[r2SCAN0] Sr4Ca11ZnO16 (I4/mmm): E_f = -2.97 eV/atom